V6MnCo (P4/mmm)
functional: r²SCAN
saturation magnetisation μ_0M_s: 0.16 T
DOS spin polarization at EF: -56 %

V6MnIn (Pm-3)
functional: r²SCAN
saturation magnetisation μ_0M_s: 0.038 T
DOS spin polarization at EF: -1 %

CsEu2Cl6 (P-31m)
functional: r²SCAN+rVV10
saturation magnetisation μ_0M_s: 0.46 T
DOS spin polarization at EF: 100 %

NaTcMnAs2 (I-4m2)
functional: r²SCAN
saturation magnetisation μ_0M_s: 0.40 T
DOS spin polarization at EF: -33 %